DFT results

tetragonal LaFe4Al8 in I4/mmm, no. 139, neutral iron-site vacancy (VFe), periodic cell with 26 atoms by HSE06 -> density of states N(E) averaged over approximately EF ± 0.4 eV 0.303 states/eV per atom, spin polarization near the Fermi level -20.09 %, cell spin magnetic moment 17.47 μ_B, maximum atom-resolved spin moment 2.815 μ_B
Ti8Fe6IrRh in I4/mmm by r2SCAN (remark: doubtful) -> formation energy per atom -0.42 eV per atom